At the DD-RSH-CAM level, a Na atom occupying an Al lattice site (Na_Al) in indium aluminum arsenide InAl3As4 [P-43m] (atomically ordered alloy) shows a nearest-neighbor Na-As distance (charge state 0) of 2.72 Å, a Δr(Na) from the lattice site, q = 0 of 0.28 Å, a nearest-neighbor Na-As distance (charge state -2) of 2.66 Å and a Δr(Na) from the lattice site, q = -2 of 0.03 Å.